crystal; space group; system; functional; result
Y2CoSnO6; P21/c, No. 14; -; HSE06+D3; net spin moment 0.0 μB/atom
LiSc2S3(10-12) slab; P-3m1, No. 164; -; r²SCAN; surface energy 0.6 J m⁻²
PdTaBO6; Pna21, No. 33; -; r²SCAN; enthalpy of formation -1.9 eV per atom
ordered Cd0.5Zn0.5Se; I-42d, No. 122; -; r²SCAN; volume per atom 26 A^3/atom
Mo3Co4Si5; Pmm2; -; r²SCAN; enthalpy of formation -0.2 eV per atom
SnTaO2N; P-1, No. 2; -; rev-vdW-DF2; volume per atom 17 A^3/atom
Hf4PtSi5; C2/m, No. 12; -; r²SCAN; volume per atom 16 A^3/atom
ThTe2I2; P-1, No. 2; -; HSE; calculated lowest direct bandgap 2.04 eV
Cu3O4; P21/c, No. 14; -; r²SCAN+U; calculated band gap Eg 0.1 eV
V4Pd5Cu; P4/m, No. 83; double counting: fixed, bands: pbesol, kelvin: 600; PBEsol+DMFT at 600 K with a fixed double counting; magnetic-ion share of the DMFT DOS at the gap edge where that share is smaller (0 if gapless or if a wide band sets the gap) 0.00 %
Ba3Zn3N4; Pmmn, No. 59; -; r²SCAN; enthalpy of formation -0.5 eV per atom
NaNi4O8; C2/m, No. 12; double counting: following, bands: r2scan, kelvin: 600; r²SCAN+DMFT at 600 K, paramagnetic; "PM-state E_gap (DMFT) 0.0 eV; correlation-induced mass enhancement calculated with DMFT 1.40; maximum persistent local moment μ_loc (one Cartesian component, paramagnetic DMFT) 0.21 μ_B; maximum DMFT instantaneous local moment √⟨m_z²⟩ 1.20 μ_B"
NiFe2O4; Pmma, No. 51; -; r²SCAN+U; volume per atom 11 A^3/atom
MnCrBO4; Pnma, No. 62; -; r²SCAN+U; bulk modulus B 201 GPa
Ru3Pt3Ga; P4mm, No. 99; -; r²SCAN; "mass per unit volume 15.82 g/cc; E_compound − E_competing phases 79 meV per atom; atomisation energy per atom 5.73 eV per atom; electronic DOS g(EF) 0.74 per eV per atom"
K3AsTeS3; Pnma, No. 62; -; HSE; calculated band gap Eg 2.7 eV